KHgAu5S4 (P2/m)
functional: HSE
calculated minimum vertical gap between the valence and conduction bands: 2.68 eV

RaHBr (Pnma)
functional: HSE
calculated minimum vertical gap between the valence and conduction bands: 4.67 eV